* MgSb2O6 in P42/mnm, gap: G0W0: r2SCAN with the gap of G₀W₀@r2SCAN, with independent particles highest principal long-wave refractive index 1.90, energy of the single oscillator that stands for its dispersion 11.2 eV